Calculated properties

formula; space group; case; functional; remark; reduction in lattice thermal conductivity at room temperature [%]; excess thermal resistivity at room temperature [m K/kW]
C; Fd-3m, No. 227; substitutional Y impurity, 1 × 10²⁰ cm⁻³ neutral defects, each with 1 unpaired spin; PBEsol (partly with r²SCAN force constants) + T-matrix and Boltzmann transport; "the same calculation in r2SCAN missed its lab check; leaves out scattering by the defect's spin or reorientation; from a small supercell, whose images affect the defect strongly; rough, as an atom is too loosely held to be harmonic; rough, as its distortion may be an artifact of one k-point"; 86; 2.6
3C-SiC; F-43m; B on Si's site, charge -1, no free-carrier scattering, 1e20 defects/cm³; PBEsol (partly with r²SCAN force constants) + T-matrix and Boltzmann transport; "the same calculation in r2SCAN missed its lab check on dopants that give free carriers; the defect's scattering is probably a little low"; 19; 0.48
zinc-blende AlAs; F-43m, No. 216; Si interstitial, charge +2, defect conc. 1E20 cm-3, w/o free-carrier scattering; r²SCAN + T-matrix and Boltzmann transport; "this method missed its lab check on dopants that give free carriers; the defect's scattering is probably a little low"; 72; 26
wurtzite GaN; P63mc, No. 186; As incorporated on the N sublattice, charge state 0, defect concentration 1×10²⁰ cm⁻³, orientational average; HSE06 (partly with r²SCAN force constants) + T-matrix and Boltzmann transport; the same calculation in r2SCAN missed its lab check; 47; 3.7